compound & method & ΔE(terrace → step foot) [eV] \\
\hline
a single Cu adatom at a B step (with a triangular microfacet) of Zn(0001) & r2SCAN+rVV10 & -1.147 \\